Calculated properties

formula; system; functional; partial charge on the product's molybdenum atom (Hirshfeld scheme) [e]
homogeneous gas-phase addition reaction MoO2(acac)2 + N2H4 → MoO(NH2NH)(acac)2(OH); acac: acetylacetonate; ωB97X-D3(BJ); 0.88